Calculated properties

- Ge in −1% strained Si(001) in the presence of Te (Δμ = −0.65 eV): DFT (r2SCAN) surface free energy γs 0.805 J m⁻², average surface stress -1.35 N/m, distance in μ from phase coexistence 0.59 eV, ΔE (segregation) -0.00676 eV